Computed values

Compound; System; Functional; Remark; log10 of the reactive sticking coefficient at 300 °C, neglecting site blocking by the layer
the reaction HI* → H* + I* on Mo(321) precovered with 6.3 I per nm²; 1.11 nm² cell; harmonic transition-state theory on optB88-vdW//rev-vdW-DF2; "the same calculation in rev-vdW-DF2 missed its lab check on clean surfaces' barriers; any barrier to entering the layer is left out"; 0.0